First-principles data

monoclinic InY5N6 (P2/m, monoclinic), +2.4% biaxial strain in the (010) plane, other dimensions held | r2SCAN+D3(BJ) | E_strained − E_unstrained: 20.31 meV atom⁻¹ | average in-plane stress (σxx + σyy)/2 (tensile > 0): 9.061 GPa
monoclinic Sn4SiGe3 (Cm, monoclinic), -0.5% uniaxial strain along [001] | r2SCAN | E_strained − E_unstrained: 0.207 meV atom⁻¹ | uniaxial normal stress (compression negative): -0.449 GPa
rhombohedral AuCsF6 (R-3m, rhombohedral), +1% biaxial strain in the (0001) plane | SCAN+rVV10 | E_strained − E_unstrained: -0.017 meV atom⁻¹ | average in-plane stress (σxx + σyy)/2 (tensile > 0): 0.537 GPa
CsNa2BiBr6 (R3), +1.2% biaxial strain in the (0001) plane | r2SCAN | E_strained − E_unstrained: 0.768 meV atom⁻¹ | average in-plane stress (σxx + σyy)/2 (tensile > 0): 0.284 GPa
tetragonal SnTiO4 (I-4m2, tetragonal), +3% biaxial strain in the (001) plane | r2SCAN | E_strained − E_unstrained: 17.46 meV atom⁻¹ | average in-plane stress (σxx + σyy)/2 (tensile > 0): 7.407 GPa
cubic AlN (Fm-3m, cubic), -1% biaxial strain in the (110) plane | PBEsol | E_strained − E_unstrained: 3.714 meV atom⁻¹ | average in-plane stress (σxx + σyy)/2 (tensile > 0): -7.102 GPa
ScAlO3 (P21/m), +1.5% biaxial strain in the (100) plane | r2SCAN | E_strained − E_unstrained: 4.209 meV atom⁻¹ | average in-plane stress (σxx + σyy)/2 (tensile > 0): 3.765 GPa
trigonal BiSrAsO6 (P312, trigonal), +2.4% biaxial strain in the (0001) plane | r2SCAN | E_strained − E_unstrained: 14.14 meV atom⁻¹ | average in-plane stress (σxx + σyy)/2 (tensile > 0): 6.497 GPa
half-Heusler PtTiGe (F-43m, cubic), +2% uniaxial strain along [001], other dimensions held | r2SCAN | E_strained − E_unstrained: 4.538 meV atom⁻¹ | uniaxial normal stress (compression negative): 4.303 GPa
GaAl3N4 (P-43m), +1.5% biaxial strain in the (001) plane, other dimensions held | LAK | E_strained − E_unstrained: 6.543 meV atom⁻¹ | average in-plane stress (σxx + σyy)/2 (tensile > 0): 6.558 GPa
rhombohedral AlGaAsSb (R3m, rhombohedral), -2% biaxial strain in the (0001) plane | PBEsol | E_strained − E_unstrained: 8.921 meV atom⁻¹ | average in-plane stress (σxx + σyy)/2 (tensile > 0): -2.679 GPa
trigonal Li2H6PtO6 (P-3, trigonal), -0.75% biaxial strain in the (0001) plane | MACE-MPA-0+D3(BJ) (machine-learned potential) | E_strained − E_unstrained: 0.294 meV atom⁻¹ | average in-plane stress (σxx + σyy)/2 (tensile > 0): -0.863 GPa
rhombohedral MgSe (R3m, rhombohedral), +1.6% uniaxial strain along [1-100] | PET-MAD-S 1.6+D3(BJ) (machine-learned potential) | E_strained − E_unstrained: 0.940 meV atom⁻¹ | uniaxial normal stress (compression negative): 0.756 GPa
BaTiAs2 (P63/mmc), +2.4% biaxial strain in the (0001) plane | r2SCAN (remark: doubtful) | E_strained − E_unstrained: 9.277 meV atom⁻¹
SrMgS2O8 (R-3), +3% biaxial strain in the (0001) plane, other dimensions held | PBEsol | E_strained − E_unstrained: 9.729 meV atom⁻¹ | average in-plane stress (σxx + σyy)/2 (tensile > 0): 4.093 GPa
orthorhombic FeS2, +1.5% biaxial strain in the (001) plane, other dimensions held | WC | E_strained − E_unstrained: 6.993 meV atom⁻¹ | average in-plane stress (σxx + σyy)/2 (tensile > 0): 5.835 GPa